Simulation summary

## ZnSnSi2O7 (space group C2), Ge_Si defect, 1 in 6
r²SCAN+rVV10 results
remark: doubtful: it includes the strain energy of another functional's geometry
substitution energy: 3.67 eV

## ZnSiO3 (space group Imm2), P_O defect (site 3 of 4), 1 in 30
BLYP results
remark: doubtful: it includes the strain energy of another functional's geometry
substitution energy: 5.84 eV

## InGaO3 (space group R3c), Si_Ga defect, 1 in 8
PBEsol+D3 results
remark: doubtful: it includes the strain energy of another functional's geometry
substitution energy: -0.89 eV

## CuPt-type In0.5Ga0.5As, Cd_Ga defect, 1 in 7
PBE results
substitution energy: 0.81 eV

## spinel Na2WO4, vanadium substitutional on W, 1 in 4
vdW-DF results
remark: doubtful: it includes the strain energy of another functional's geometry
substitution energy: 1.78 eV

## TiSiC2 (space group P3m1), N_C defect (site 6 of 6), 1 in 18
PBE results
remark: doubtful: it includes the strain energy of another functional's geometry
substitution energy: -2.43 eV

## ordered In0.5Ga0.5S0.5Se0.5, Zn_In defect in a sheet, 1 in 9
PBEsol results
substitution energy: 0.82 eV

## MgO (space group I4/mmm), N_O defect, under +0.8% of biaxial strain in the (001) plane, 1 in 27
MACE-MPA-0+D3(BJ) (machine-learned potential) results
substitution energy: 5.01 eV

## Li2NbBiO6 (space group R3), Ti substituting for Bi, 1 in 4
r²SCAN results
remark: doubtful: it includes the strain energy of another functional's geometry
substitution energy: -5.92 eV

## Ga4N3P (space group P3m1), Cd substituting for Ga (site 2 of 4), 1 in 16
PET-OMat-S (machine-learned potential) results
substitution energy: 1.30 eV

## ZrPtS4 (space group P3m1), Bi_Zr defect, 1 in 4
PBE+D3(BJ) results
substitution energy: 4.88 eV

## Cu2Al5 (space group P-1), Sn_Al defect (next to 8 Al and 4 Cu), 1 in 25
LDA results
substitution energy: 1.02 eV

## ordered Sb2Se1.5Te1.5 (space group P-1), Si_Sb defect (site 2 of 2), 1 in 12
LDA results
remark: doubtful: it includes the strain energy of another functional's geometry
substitution energy: 0.60 eV

## CoCl2 (space group I-42d), Bi substituting for Co, 1 in 10
MACE-MPA-0 (machine-learned potential) results
substitution energy: -0.42 eV

## Pt3Pd2Ni3Si4 (space group Pm), As_Si defect (next to 2 Ni, 1 Pd and 4 Pt), 1 in 8
LDA results
remark: doubtful: it includes the strain energy of another functional's geometry
substitution energy: 1.44 eV

## In5AlAs6 (space group P3m1), Cd_In defect (site 1 of 5), 1 in 15
r²SCAN results
remark: doubtful: it includes the strain energy of another functional's geometry
substitution energy: 1.00 eV

## CdZnSnO4 (space group Pmma), Sb_Sn defect, 1 in 4
PBE+D3 results
remark: doubtful: it includes the strain energy of another functional's geometry
substitution energy: 1.37 eV

## CeOs4P12 (space group Im-3), Si_P defect, 1 in 24
LDA results
substitution energy: 1.10 eV

## LuYO3 (space group P3m1), Zr_Lu defect, under +1% of biaxial strain in the (0001) plane, 1 in 6
PBE results
remark: doubtful: it includes the strain energy of another functional's geometry
substitution energy: 2.21 eV

## ordered MoS1.75Se0.25 (space group Pm), Bi_Mo defect (site 3 of 4), 1 in 8
MACE-MPA-0+D3(BJ) (machine-learned potential) results
substitution energy: 5.98 eV

## PtSTe (space group P-3m1), Cl substituting for Te, 1 in 8
r²SCAN+D3(BJ) results
substitution energy: -0.30 eV

## CdHg2SeTe2 (space group P3m1), Sb substituting for Se, 1 in 4
PBE+D3 results
remark: doubtful: it includes the strain energy of another functional's geometry
substitution energy: 1.16 eV

## CdZn2S2Se (space group P3m1), Au substituting for Zn (next to 3 S and 1 Se), 1 in 8
MACE-MPA-0 (machine-learned potential) results
substitution energy: 1.90 eV

## ordered W0.5Mo0.5Te2 (space group P-6m2), In_W defect, 1 in 4
vdW-DF-cx results
remark: doubtful: it includes the strain energy of another functional's geometry
substitution energy: 1.85 eV